Computed values

According to r²SCAN, tetragonal Ca2Pt3RhSb4 (P-4m2) has a spectral reflectance R(λ) at 450 nm of 38 %, a spectral reflectance R(λ) at 550 nm of 44 %, a spectral reflectance R(λ) at 633 nm of 52 % and a spectral reflectance R(λ) at 650 nm of 54 %.

According to r²SCAN, tetragonal Cu4In2MgZn (P4/mmm) has a cell volume per atom of 15 Å^3/atom.